DFT results

With HSE06, we obtain for hexagonal YHg3 in P63/mmc (remark: doubtful: it includes the strain energy of another functional's geometry) a formation energy of -0.46 eV per atom.